First-principles data

TaSn2S6 [C2/m] was studied in r2SCAN+D3(BJ), where its calculated band gap equals 0.00 eV.